Crystal; Space group; Case; Method; Result
Hf3ZrC2; R-3m; -; r2SCAN; computed energy gap 0.00 eV
LiZn2GaS4; I-42m, no. 121; -1.6% isotropic strain within the (100) plane; HSE06; "computed smallest direct gap 3.750 eV; energy relative to the unstrained structure 2.779 meV atom⁻¹; mean biaxial stress (tension positive) -1.369 GPa"